Calculated properties

formula; space group; case; theory; remark; result
Sn2PtS6; -; freestanding sheet; HSE06; -; "cell parameter a 3.617 Å; b-axis lattice constant 18.70 Å; z_max − z_min of the atomic positions 2.950 Å"
TaNb3Mo; P-1; vanadium atom occupying a Ta lattice site, 1 of 6 replaced; r²SCAN; -; substitution energy E_sub 0.3 eV
Cd4ZnSTe4; R3m; -; PET-OMAD-S (machine-learned potential); -; lowest ω_opt(Γ) (< 0 if imaginary) 21.48 cm^-1
AgGePS; R3m; -; PBEsol; -; density of states within about 0.4 eV of the Fermi energy 0.127 states/eV per atom
In3Al4AsSb6; R3m; neutral interstitial Cu (Cu(i)), 42-atom host supercell, chemical potentials taken from the elemental phases; vdW-DF3-opt2; doubtful: it includes the strain energy of another functional's geometry; formation enthalpy 1.4 eV
stannite Cu2CdSiTe4; I-42m; (1 0 0) facet, film thickness 12.2 Å; HSE06; -; calculated band-gap energy 1.0 eV
L12 AgCu3; -; neutral vacancy on the Ag sublattice (V(Ag)), supercell size: 32 atoms, chemical potential limit: Ag-rich; r²SCAN; -; formation enthalpy 1.1 eV
BaCu2O2; I41/amd; Ti atom occupying a Ba lattice site (Ti(Ba)), dopant: Ti, 25%; DSH; -; "calculated largest energy gap near the Fermi level 1.261 eV; calculated highest occupied to lowest unoccupied eigenvalue gap 0.439 eV"